r2SCAN run on InGaZnO4 (amorphous, quench rate = 270 K/ps), Zn atom (bonded to 3 O; to 4 O without the defect; 3.02 Å from the defect) at an O vacancy (charge +2; the missing O was bonded to 1 In, 1 Ga and 2 Zn; nearest metals In at 2.4 Å, Zn at 2.4 Å, Ga at 2.6 Å, Zn at 3.0 Å and Zn at 3.2 Å) (remark: not checked against measurements; a learned potential made the glass; without the cell's charged background, about 0.2 eV higher per unit of positive charge; with the core hole its sign may differ) finished: initial-state chemical shift of the Zn 1s binding energy from its mean in the defect-free film = 0.83 eV, initial-state Zn 1s core-level shift (CLS) from the same atom's binding energy in the pristine structure = 0.01 eV